First-principles data

| Crystal | Space group | System | Method | Remark | Result |
|---|---|---|---|---|---|
| rhombohedral ZnMn2TiO6 | R3, rhombohedral | (0001) in-plane biaxial strain of -1.5% | PBEsol+DMFT | - | largest lasting moment of a d shell in the paramagnet 4.769 μB; largest instantaneous moment of a d shell 4.793 μB |
| tetragonal YCoNiAs2 | P4/nmm, tetragonal | - | PBEsol+DMFT | - | largest lasting moment of a d shell in the paramagnet 0.096 μB; largest instantaneous moment of a d shell 1.350 μB; mass enhancement of the quasiparticles 1.250 |
| rhombohedral Fe2Se3 | R-3c, rhombohedral | - | PBEsol+DMFT | - | largest lasting moment of a d shell in the paramagnet 0.576 μB; largest instantaneous moment of a d shell 1.794 μB; mass enhancement of the quasiparticles 1.661 |
| IrCo2AgAl4 | R-3m | on the lattice of IrCo2NiAl4 | PBEsol+DMFT | - | largest lasting moment of a d shell in the paramagnet 0.297 μB; largest instantaneous moment of a d shell 1.328 μB; mass enhancement of the quasiparticles 1.420 |
| tetragonal La2TiZnTa2O2 | P-4m2, tetragonal | - | PBEsol+DMFT | - | largest lasting moment of a d shell in the paramagnet 0.318 μB; largest instantaneous moment of a d shell 1.682 μB; mass enhancement of the quasiparticles 1.077 |
| trigonal LiCrS2 | P-3m1, trigonal | - | PBEsol+DMFT | not the ground state | largest lasting moment of a d shell in the paramagnet 3.042 μB; largest instantaneous moment of a d shell 3.256 μB |
| hexagonal FeS | P63/mmc, hexagonal | - | PBEsol+DMFT | doubtful: the result may owe much to the strain of another method's geometry | largest lasting moment of a d shell in the paramagnet 0.662 μB; largest instantaneous moment of a d shell 1.819 μB; mass enhancement of the quasiparticles 1.806 |
| monoclinic Cr3WTi2C6 | C2/m, monoclinic | -4.5% axial strain along [010] at fixed cross-section | PBEsol+DMFT | - | largest lasting moment of a d shell in the paramagnet 0.802 μB; largest instantaneous moment of a d shell 2.038 μB; mass enhancement of the quasiparticles 1.697 |